| formula | symmetry | functional | result |
|---|---|---|---|
| Li2Ba2NpS5 | C2/m | r²SCAN | electron mass (along b) 3.9 m_e; electron mass (at 18° from the normal to the ab plane) 18 m_e |
| Cu3PSe2S2 | Pmn2_1 | r2SCAN shifted to the HSE06 gap | theoretical onset above band gap 0.11 eV; onset of direct absorption at 10 per μm 2.24 eV; direct absorption at 589 nm 7.2 per μm; efficiency of an ideal solar cell 0.5 μm thick by direct absorption 27.6 % |